First-principles data

Al2 C1 Hf4 N1(01-11) surface (P-3m1) / r2SCAN meta-GGA / surface energy σ: 1.95 J/m^2
Ir3 Ru4(10-11) surface (R-3m) / r2SCAN meta-GGA / surface energy σ: 2.87 J/m^2
Ag1 Ba1(001) surface (Pnma) / r2SCAN meta-GGA / surface energy σ: 0.45 J/m^2
Cd4SeS3 (P-43m), (100) surface / r2SCAN meta-GGA / surface energy σ: 0.57 J/m^2
tetragonal Mn2B (I4/mcm), (001) surface / r2SCAN meta-GGA / surface energy σ: 2.80 J/m^2
As3 Cu12 S16 V1(10-10) surface (R3c) / r2SCAN meta-GGA (remark: may be polar) / surface energy σ: 0.42 J/m^2
pseudobrookite-type MgTi₂O₅(023) surface / r2SCAN meta-GGA / surface energy σ: 0.87 J/m^2
Si2 Ta1 Zr3(100) surface (Fmm2) / r2SCAN meta-GGA / surface energy σ: 2.26 J/m^2
Ba4Ta2O9 (P63/m), (10-11) surface / r2SCAN meta-GGA (remark: perhaps lowered by a distortion) / surface energy σ: 0.88 J/m^2
B3 La1 O6(010) surface (C2/c) / r2SCAN meta-GGA / surface energy σ: 0.62 J/m^2
Si7 Sn1(310) surface (P-43m) / r2SCAN meta-GGA / surface energy σ: 1.38 J/m^2
Ta3 W13(210) surface (Pm-3m) / r2SCAN meta-GGA / surface energy σ: 3.91 J/m^2
Nd2 S1 Si1(100) surface (I4₁/amd) / r²SCAN+rVV10 / surface energy σ: 0.89 J/m^2
La2 O3 Y1(0001) surface (P-3m1) / r²SCAN+rVV10 / surface energy σ: 1.30 J/m^2
Cu2 Mg1 O8 P2(001) surface (P1) / r²SCAN+U+rVV10 / surface energy σ: 0.72 J/m^2
3R-NbSe2 (R3m), (0001) surface / r²SCAN+rVV10 / surface energy σ: 0.19 J/m^2